Computed values

| Formula | Case | Theory | Remark | Result |
|---|---|---|---|---|
| α-cristobalite SiO2(101) with 4.9 single silanols per nm² | loss peak (mostly the O-H stretch of OH bonded to Si) in the infrared difference spectrum (after less before, reacting groups only, field normal to the surface, 20 cm-1 line width) of the step O-H* + SiPh(OMe)3 → O-SiPh(OMe)2* + MeOH, 1.6 nm² cell | r2SCAN+rVV10 | such values missed their lab check in r2SCAN+rVV10; the product may have lower forms | harmonic frequency 3772 cm^-1 |
| beta-silicon nitride | silicon-site carbon paired with silicon-site boron (CSi–BSi), charge +1, Cs symmetry, local vibrational mode: the highest of 4 found about its light atoms, mainly a stretch of N-C | HSE06 at r2SCAN's lattice | further local modes may be missing | harmonic vibrational frequency 1312 cm^-1 |
| hexagonal gallium nitride | hydrogen interstitial paired with gallium-site aluminum (H_i–Al_Ga), charge -1, Cs symmetry, local vibrational mode: the highest of 6 | DFT-r2SCAN | - | harmonic vibrational frequency 1555 cm^-1; harmonic frequency with the defect's H replaced by D 1120 cm^-1 |
| clean Si0.25Ge0.75(001)-2×1 | band of the antisymmetric Ge-H stretch of GeH3 bonded to Si (one mode per cell) at the reacting site after the step GeH4(g) → GeH3* + H* (at the two atoms of one dimer (bare Si and bare Si)), cell area 2.5 nm² | r2SCAN+rVV10 | the product may have lower forms | harmonic frequency 2142 cm^-1; band position with Morse anharmonic correction 2064 cm^-1; harmonic frequency of the deuterated isotopologue (D replacing H) 1527 cm^-1 |